r2SCAN+rVV10//rev-vdW-DF2 predicts that surface reaction Al(CH3O)Cl* → AlCl* + CH3O* over Al-terminated D0_23-ZrAl3(110) (remark: the same calculation in rev-vdW-DF2 missed its lab check) has an activation barrier from the adsorbed reactant of 0.69 eV. LAK on r2SCAN geometries gives an In atom (bonded to 5 O and 1 H; to 5 O without the defect; 1.88 Å from the defect) at interstitial H (charge -1; as H on metal; nearest metals In at 1.8 Å, In at 1.9 Å, In at 3.0 Å, In at 3.1 Å and In at 3.1 Å) in amorphous In-Ga-O with In:Ga = 3:1 (remark: such values missed their lab check, which had only other elements; a learned potential made the glass; usually not the lowest form at this charge) a quadrupole coupling C_Q of ¹¹⁵In of -237 MHz. binary-encounter-Bethe (BEB) theory on G0W0 levels//ωB97X-D3(BJ) gives gaseous SnH3(SH) (name: trihydrido(sulfanyl)tin) (remark: not checked against measurements) an electron-impact ionization rate coefficient (Maxwellian electrons, kT = 2 eV) of 3.4e-16 m³/s, an electron-impact ionization rate coefficient (Maxwellian electrons, kT = 3 eV) of 2.8e-15 m³/s, an electron-impact ionization rate coefficient (Maxwellian electrons, kT = 5 eV) of 1.7e-14 m³/s and an electron-impact ionization rate coefficient (Maxwellian electrons, kT = 10 eV) of 8.1e-14 m³/s. HSE06 (partly with r2SCAN force constants) + T-matrix and Boltzmann transport gives a Cu(i) center in corundum-type Ga2O3 (direction-averaged, q = +1, n_def = 1e20 cm⁻³, carrier-phonon scattering not included) (remark: the same calculation in r2SCAN missed its lab check on dopants that give free carriers; the defect's scattering is probably a little low; rough, as an atom is too loosely held to be harmonic) a lattice thermal conductivity at 300 K (with only the defect's force-constant change, as if it had no mass) of 11.9 W/(m K). DFT (r2SCAN) predicts that an In atom (bonded to 5 O; to 6 O without the defect; 3.79 Å from the defect) at interstitial H (charge +1; as a hydroxyl; nearest metals Zn at 2.3 Å, Zn at 2.5 Å, In at 2.6 Å, In at 2.9 Å and Zn at 2.9 Å) in amorphous In-Zn-O with In:Zn = 1:3 (remark: such values missed their lab check, which had only other elements; a learned potential made the glass; includes a lasting rearrangement of the glass) has a quadrupole coupling C_Q of ¹¹⁵In of 275 MHz and a field-gradient asymmetry η of 0.69. hybrid DFT (HSE06) gives H_i near the SiO2/Si0.75Ge0.25(110) interface, Si0.75Ge0.25 strained to Si (d = 0.3 Å from interface 1 into Si0.75Ge0.25, q = +1: 2 Si neighbours, q = -1: 1 Si neighbours) (remark: one site in one model; shallow levels aren't counted) a stable charge with the Fermi level at the VBM of Si0.75Ge0.25 of 1 e and a stable charge with the Fermi level at the CBM of Si0.75Ge0.25 of -1 e. ωB97M-V//r2SCAN+rVV10 predicts that the reaction Ca(Me2amd)* + F* → Ca vacancy + CaF(Me2amd)(g) (Me2amd = N,N'-dimethylacetamidinate) at a top Ca atom (originally bonded to 7 F) on (111) facet of CaF2 (A = 1.52 nm² per surface cell) (remark: not checked against measurements) has a desorption energy of the etch product of 5.55 eV. r2SCAN ΔSCF predicts that Vac(Ga)-Te(As) in CuAu-I ordered InGaAs2 [P-4m2, No. 115] (In and Ga in alternate (001) planes (the real alloy is mostly random), charge -2, atom: As with 1 Ga at 2.43 Å and 2 In at 2.60 Å, 2.2 Å from the defect) (remark: such values missed their lab check; one k-point can split like atoms by about 0.3 eV) has a core-level As 3d binding-energy shift (relative to the perfect crystal) of -0.99 eV, an initial-state part of the As 3d shift (relative to the perfect crystal) of -0.94 eV and a final-state (screening) part of the As 3d shift (relative to the perfect crystal) of -0.05 eV. DFT (r2SCAN) predicts that O(i)-F(i) in zinc-blende SiGe (an ordered alloy, charge +1, Cs symmetry, local vibrational mode: the highest of 5, mainly a stretch of Si-O) has a share of the mode's kinetic energy (on the defect's O) of 0.71, a share of the mode's kinetic energy (on a Si 1.61 Å from the defect's O) of 0.29 and an angle of the motion from a ⟨100⟩ direction (for the defect's O) of 27 degrees. r2SCAN+rVV10 with HSE06 band edges predicts that interstitial Pt in wurtzite CdSe [P63mc] (remark: a lower state may be missing; such peaks were too low in GaN) has an emission peak if radiative (electron capture at charge +1) of 0.52 eV. hybrid DFT (HSE06) predicts that a Si dangling bond (backed by one Ge, one O and one Si) with added SH near the interface of HfO2/SiO2 on Si0.5Ge0.5(001) strained to Si (0.6 Å into the Si0.5Ge0.5 from interface 1, its upper (001) face against SiO2) (remark: one site in one model; the site was built around H, so may be tight; a lower structure may be missing; not checked against measurements) has a binding energy (positive if bound) relative to a free SH radical (charge 0 before and after) of 2.76 eV, a binding energy (positive if bound) relative to a free SH radical (Fermi level at the VBM of Si0.5Ge0.5) of 2.76 eV, a binding energy (positive if bound) relative to a free SH radical (Fermi level at mid-gap of Si0.5Ge0.5) of 2.76 eV and a binding energy (positive if bound) relative to a free SH radical (Fermi level at the CBM of Si0.5Ge0.5) of 2.76 eV. transition-state theory on ωB97M-V//r2SCAN+rVV10 predicts that the etch step (*O)2SiF2 + Cl2(g) → (*O)SiClF2 + *OCl (Cl2 breaking the Si-O back bond) on amorphous-phase SiO2, θ(F) = 4.1 nm⁻² (Si site with initial d(Si–F) = 1.56, 1.58 Å and d(Si–O) = 1.60, 1.61 Å, 1.45 nm² supercell) (remark: r2SCAN+rVV10 missed its lab check on barriers; a lower path may exist; one patch of a glass that a learned potential made; one site of one small amorphous model; the surface is metastable, as it has a lower form) has a log10 of the rate of crossing the barrier in s⁻¹ (from the gas at 1 Torr, per free site, 25 °C) of -51.7, a log10 of the rate of crossing the barrier in s⁻¹ (from the gas at 1 Torr, per free site, 250 °C) of -28.4, a log10 of the rate of crossing the barrier in s⁻¹ (from the gas at 1 Torr, per free site, 600 °C) of -15.9, a log10 of the rate constant of crossing the barrier in s⁻¹ (from the adsorbed state, 25 °C) of -47.6, a log10 of the rate constant of crossing the barrier in s⁻¹ (from the adsorbed state, 250 °C) of -21.9 and a log10 of the rate constant of crossing the barrier in s⁻¹ (from the adsorbed state, 600 °C) of -8.3. PBEsol on HSE06+D3(BJ) geometries gives an O vacancy (charge 0; 2.7 Å into the amorphous SiO2 from the interface; nearest its centre are Si at 1.4 Å, Si at 1.4 Å and O at 2.3 Å) in a stack of amorphous SiO2 on monolayer MoS2 (remark: atoms' shifts narrowly missed their lab check; one small model of the interface) an initial-state O 1s binding-energy shift caused by the defect (one atom 2.8 Å from the defect's centre) of -0.01 eV, an initial-state Si 2p binding-energy shift caused by the defect (one atom 3.7 Å from the defect's centre) of 0.07 eV, an initial-state O 1s binding-energy shift caused by the defect (one atom 3.7 Å from the defect's centre) of -0.10 eV, an initial-state Si 2p binding-energy shift caused by the defect (one atom 3.8 Å from the defect's centre) of 0.10 eV, an initial-state Si 2p binding-energy shift caused by the defect (mean over 2 atoms 3.9 Å from the defect's centre) of -0.03 eV and an initial-state O 1s binding-energy shift caused by the defect (one atom 4.0 Å from the defect's centre, the lower in value of 2 sorts there) of -0.06 eV. PBEsol on HSE06 geometries gives Y(Hf)-Ti(Hf) in hafnium zirconium oxide (HfZrO4) [Pc, No. 7] (polar orthorhombic phase, Hf and Zr in alternate (001) planes, charge 0, spin 1/2, about C1 symmetry, nucleus: Ti with 7 O at 1.87 to 2.35 Å, part of the defect, 2.14 Å from the atom with the most spin) (remark: a lower, rearranged state exists) a net spin on the atom (in its Voronoi cell) of -0.022 electrons. r2SCAN+rVV10 gives an F atom (bonded to Sn, and to 2 Cu of the surface) of intact adsorbed SnF4 on clean (111) surface of copper (surface coverage 1.14 nm⁻²) (remark: partly dissociated, with a bond stretched by over 18%) a bond length F-Sn of 2.21 Å, a shortest bond length F-Cu (to the surface) of 2.22 Å, a longest bond length F-Cu (to the surface) of 2.26 Å and a height above the adsorbate-free surface's top heavy atom of 1.7 Å. rev-vdW-DF2//r2SCAN+rVV10 gives the reaction W(CO)2* + CO(g) → W(CO)3* at the added W atom (originally bonded to 4 W) on adatom on W(110) (A = 1.77 nm² per surface cell) (remark: not checked against measurements; a state may be metastable) a reaction energy of the ligand's uptake of -2.24 eV.